First-principles data

SnPb3SeS3 (Cm) by r2SCAN+rVV10 => energy of mixing from Pb3SnS4 and Pb3SnSe4 in the C2/m structure 4.243 meV/atom